Simulation summary

Q: What does PBE give for InBPBi (Pmm2)?
A: The crystal density is 6.482 g cm⁻³, the average nearest-neighbor distance is 2.253 Å, the unit-cell edge length a is 3.288 Å, the unit-cell edge length b is 4.134 Å, the c-axis lattice parameter is 6.889 Å and the ⟨d⟩ from the B site to its 4 NNs is 2.222 Å.

Q: What does r2SCAN give for CuPF4 (R-3m)?
A: The crystal density is 3.929 g cm⁻³, the average nearest-neighbor distance is 1.872 Å, the unit-cell edge length a is 4.012 Å, the c-axis lattice parameter is 15.51 Å and the ⟨d⟩ from the P site to its 8 NNs is 2.242 Å.